First-principles data

* TbNaSe$_2$ in R$\bar{3}$m, No. 166: DFT-PBEsol net moment 1.50 μB per atom
* ordered Ga$_{0.5}$Al$_{0.5}$Se$_{0.5}$S$_{0.5}$, 2D slab, bilayer, 0° twist, Se atop Se: r2SCAN-L (remark: doubtful) electron affinity 3.31 eV
* MnFeCo2Si2 in P21/c, 2 + 2 superlattice: DFT-PBEsol energy of formation -0.47 eV per atom
* Cd$_5$ZnSe$_2$Te$_4$ in P3m1, No. 156: PET-OMat-S+D3(BJ) (machine-learned potential) bulk modulus 44 GPa
* MoCrB in P4/nbm, No. 125, superlattice with a 2 + 2 repeat: DFT-r2SCAN density 8.193 g/cm³, mean distance to the nearest neighbour 2.187 Å, lattice constant a 5.327 Å, lattice constant c 9.071 Å, mean distance from Mo to its 15 nearest neighbours 2.700 Å, mean distance from Cr to its 15 nearest neighbours 2.585 Å
* Cu$_2$AgBr$_4$ in P$\bar{4}$2m, No. 111: GFN1-xTB (tight binding) calculated band gap 0.00 eV
* Ni$_2$ZrSi$_2$ in I4/mmm, No. 139: WC (remark: doubtful: it includes the strain energy of another functional's geometry) energy of formation -0.88 eV per atom
* Ag$_2$V in C2/m, No. 12: MS-B86bl (remark: doubtful: it includes the strain energy of another functional's geometry) energy of formation 0.36 eV per atom
* CdSSe2 in C2/m: DFT-PBEsol volume 22.4 Å³ per atom
* SrNiPdGaSi in P4/nmm, 1 + 1 superlattice: DFT-PBEsol volume 17.6 Å³ per atom
* Ag2AlGaO4 in P-6m2, 2 + 2 superlattice: DFT-PBEsol hole mass (harmonic mean over directions) 1.172 m_e
* SnPbTeSe in Pc, No. 7, superlattice with a 2 + 2 repeat: PET-MAD-S 1.6 (machine-learned potential) volume 32.8 Å³ per atom